Mo in Im-3m, Mn-Mn pair (Mn on Mo's site), 108-site supercell, 4.48 Å apart, on lattice sites 4.46 Å apart, sharing 2 host neighbours, parallel moments by r2SCAN (remark: not checked against measurements; the functionals find different magnetic states; this functional magnetizes the host in some of these cells, perhaps spuriously) -> energy of another magnetic state above this one (with antiparallel moments) 0.035 eV